The (1 0 0) surface plane of Ag2MgGeTe4 (#121) (d_slab = 6.3 Å) was studied in GGA-PBEsol, where its EA equals 4.01 eV.
Zn4SSe3 (#8) was studied in Stillinger-Weber (force field), where its V/N equals 22.1 Å^3/atom.
9R-barium ruthenate was studied in MS1, where its electronic density of states near the Fermi level (within about 0.4 eV) equals 0.583 states/eV per atom.
Pt substituting for Na (site 1 of 2) in Na2Li2NpO5 (Cm) (1 in 8) was studied in r²SCAN, where its total magnetic moment per cell equals 5 Bohr magnetons.
The (0 0 1) surface plane of SrRbCl3 (#62) (d_slab = 15.2 Å) was studied in PET-MAD-S 1.6 (machine-learned potential), where its surface energy equals 0.30 J/m^2.
CdHgMg4S4Se2 (Pm) was studied in GGA-PBEsol, where its bulk modulus K equals 55 GPa.
The (0001) surface of Co3Ga2Al2 (R-3m) (12.8 Å film) was studied in PBEsol+DMFT, where its theoretical energy band gap equals 0.00 eV.
Within GGA-PBEsol, Cu2SrB2O6 (#140) (remark: not the ground state) is found to have a maximum spin magnetic moment on a single atom of 0.607 Bohr magnetons.
CrNb2Ti8Sb5 (#5) was studied in OFR2, where its electronic density of states near the Fermi level (within about 0.4 eV) equals 0.865 states/eV per atom.
The (100) surface of BaScSi (P4/nmm) (9.5 Å film) was studied in WC, where its electronic density of states near the Fermi level (within about 0.2 eV) equals 1.234 states/eV per atom.
Mn substituting for Mg in orthorhombic MgSiN2 (Pna21) (1 in 8) was studied in r²SCAN, where its substitution energy equals 1.42 eV.
Ga3Zn6Sr2 (#189) was studied in GGA-PBEsol, where its V/N equals 19.6 Å^3/atom.
Within r²SCAN, the neutral hydrogen interstitial (H_i) in PbScIO6 (#149) (cell size N_atoms = 27) is found to have a maximum host-atom displacement of 0.618 Å.
Within HSE, a neutral sodium-site vacancy (V_Na) (6-fold site) in sodium calcium pyrophosphate (#2) (cell size N_atoms = 48) is found to have a theoretical widest DOS gap near the Fermi level EF of 6.549 eV, a theoretical electronic gap between occupied and empty levels of 0.060 eV, a total magnetic moment per cell of 1 Bohr magnetons and a maximum spin magnetic moment on a single atom of 0.183 Bohr magnetons.
Within GGA-PBEsol, Co2RuGeSi2 (#99) is found to have an electronic density of states near the Fermi level (within about 0.4 eV) of 0.575 states/eV per atom, a spin polarization around the Fermi energy of -15.66 % and a maximum spin magnetic moment on a single atom of 0.568 Bohr magnetons.
CdAgCuGeS2Se2 (#5) was studied in PBEsol+D3 (remark: doubtful: it includes the strain energy of another functional's geometry), where its mixing enthalpy with respect to Fmm2 Cu2CdGeS2Se2 and Fmm2 Ag2CdGeS2Se2 equals -6.610 meV/atom.
Pt substituting for Pd in MnFe2Pd2Ni7 (P-4m2) (1 in 8) was studied in PBEsol+DMFT, where its maximum dynamically screened moment of a d shell in the paramagnetic state equals 3.758 Bohr magnetons and its highest instantaneous on-site magnetic moment of the d electrons equals 3.876 Bohr magnetons.
Within GGA-PBEsol, Rb3As2 (#15) is found to have an electronic density of states near the Fermi level (within about 0.2 eV) of 1.065 states/eV per atom, a Voigt–Reuss–Hill shear modulus of 7.16 GPa, a Young's modulus (Voigt–Reuss–Hill average) of 18.65 GPa, a Poisson's ratio (Voigt–Reuss–Hill average) of 0.302, a polycrystalline longitudinal sound velocity of 2.582 km s⁻¹ and a transverse acoustic velocity vT in polycrystalline form of 1.375 km s⁻¹.
The (0 1 0) surface plane of Bi3PtBa (#31) (d_slab = 13.1 Å) was studied in r²SCAN, where its E_vac − EF equals 3.17 eV.
PbNiLu (#189) was studied in LDA (remark: doubtful: it includes the strain energy of another functional's geometry), where its E_form equals -0.43 eV atom⁻¹.
A neutral platinum-site vacancy (V_Pt) (site 1 of 3) in Pt4Yb3 (#148) (cell size N_atoms = 28) was studied in HLE17, where its electronic density of states near the Fermi level (within about 0.4 eV) equals 0.392 states/eV per atom.
Within HSE, a neutral F interstitial in Hf2ZrTiO8 (P-42m) (24-atom cell) is found to have a theoretical widest DOS gap near the Fermi level EF of 4.825 eV and a theoretical electronic gap between occupied and empty levels of 0.000 eV.
A neutral silicon-on-zinc antisite defect (Si_Zn) in Zn4SrSi3 (#123) (32-site supercell, all Δμ = 0 relative to the elemental phases) was studied in r2SCAN+SOC (remark: doubtful: it includes the strain energy of another functional's geometry), where its energy of formation equals 1.00 eV.
Within HSE, the (0 1 0) surface plane of Tl2Ag2USe4 (#12) (d_slab = 4.2 Å) is found to have a theoretical energy band gap of 2.26 eV.
The (1 0 0) surface plane of potassium trifluoroargentate(II) (#62) (d_slab = 9.2 Å) was studied in HISS (remark: doubtful: it includes the strain energy of another functional's geometry), where its surface energy equals 0.08 J/m^2.
NbTiSi4 (#12) was studied in HSE, where its electronic density of states near the Fermi level (within about 0.4 eV) equals 0.325 states/eV per atom.
The (0 0 1) surface plane of IrNb (#11) (d_slab = 19.5 Å) was studied in r²SCAN (remark: doubtful: it includes the strain energy of another functional's geometry), where its surface energy equals 2.29 J/m^2.
Within HSE, a substitutional gallium impurity at the germanium site (Ga_Ge) in In2NiGeO6 (#146) (substituted fraction x = 1/4) is found to have a theoretical widest DOS gap near the Fermi level EF of 2.376 eV, a theoretical electronic gap between occupied and empty levels of 0.000 eV, a total magnetic moment per cell of 7 Bohr magnetons and a maximum spin magnetic moment on a single atom of 1.744 Bohr magnetons.
A substitutional lead impurity at the indium site (Pb_In) (site 4 of 4) in InAgAu (#156) (substituted fraction x = 1/16) was studied in TM (remark: doubtful: it includes the strain energy of another functional's geometry), where its substitution energy equals 0.80 eV.
The (1 0 0) surface plane of Al5Fe2Ti (#139) (d_slab = 3.9 Å) was studied in r²SCAN, where its E_vac − EF equals 4.32 eV.
Within HSE, a substitutional lithium impurity at the indium site (Li_In) in wurtzite indium nitride (substituted fraction x = 1/18) is found to have a theoretical widest DOS gap near the Fermi level EF of 0.284 eV, a theoretical electronic gap between occupied and empty levels of 0.000 eV, a total magnetic moment per cell of 2 Bohr magnetons and a maximum spin magnetic moment on a single atom of 0.313 Bohr magnetons. In the lab, undoped InN (P63mc) shows a band gap of 0.67 eV (direct).
Within r²SCAN, a substitutional boron impurity at the lithium site (B_Li) in ferroelectric lithium tantalate (substituted fraction x = 1/8) is found to have a lattice parameter along the a axis of 5.077 Å, a unit cell dimension c of 13.97 Å, a mean distance between the dopant and its 6 nearest neighbours of 2.155 Å and a lattice volume change on a per-atom basis of -1.055 %.